Simulation summary

[HISS] low quartz (SiO2), nearest-neighbor O_i–P_Si pair, spin magnetic moments of 0 and 1 μB in charge states +1 and 0, respectively, metastable in charge state 0: offset ΔQ of the potential energy curve minima for charge states +1 and 0 = 6.08 amu^½ Å, peak atomic displacement for the +1/0 charge-state pair = 0.78 angstrom
[HSE] α-Al2O3 [R-3c], nearest-neighbor V_O–Mg_Al pair, spin state with total moment 1 μB for defect charge 0 and 0 μB for defect charge -1: offset ΔQ of the potential energy curve minima for charge states 0 and -1 = 1.76 amu^½ Å, peak atomic displacement for the 0/-1 charge-state pair = 0.22 angstrom